Computed values

Task: estimate the DFT (r2SCAN) result for InCdLiSe3 [Cm] (remark: doubtful).
Answer: hole mass (harmonic mean over directions) 0.463 m_e

Q: What does DFT (r2SCAN) give for PtNi3Si2 [P-6m2] (at 1.5 GPa)?
A: The density of states within about 0.2 eV of the Fermi level is 0.531 states/eV per atom.

Task: estimate the RPA@r2SCAN result for CoSrNaH6 [F-43m].
Answer: formation energy -0.4 eV/atom

Task: estimate the rev-vdW-DF2 result for Cd2Al2Se3Te2 [P-3m1] (-3% biaxial strain in the (0001) plane).
Answer: energy relative to the unstrained cell 15.38 meV/atom and mean in-plane stress, positive in tension -3.014 GPa

Q: What does DFT-PBEsol give for ytterbium dodecaboride [Fm-3m]?
A: The lowest optical phonon at the zone centre (negative if imaginary) is 65.69 cm⁻¹.

Task: estimate the GW (G₀W₀@r2SCAN) result for Mg3BeS2Se2 [R3m].
Answer: calculated smallest direct gap 4.554 eV

Task: estimate the hybrid DFT (HSE06) result for CsLaSeTe [R3m].
Answer: volume 40 Å³/atom

Q: What does hybrid DFT (HSE06) give for Y2IrPd3 [R-3m] (at 12 GPa)?
A: The calculated band gap is 0.0 eV.